| formula | symmetry | functional | result |
|---|---|---|---|
| SrCoPaO5 | C2/c | r2SCAN+U | shortest Co–O distance 1.86 Å; shortest Pa–O distance 2.14 Å; shortest Sr–O distance 2.45 Å |
| BaIn2Al | Cmcm, No. 63 | DFT (r2SCAN) | shortest In–Al distance 2.89 Å; shortest Ba–In distance 3.53 Å |